{"compound": "Cr2AsPS8", "system": "2D slab", "method": "HSE06", "remark": "doubtful: it includes the strain energy of another functional's geometry", "alloy formation energy referenced to the corresponding CrPS4 and CrAsS4 sheets [meV per atom]": 2.300}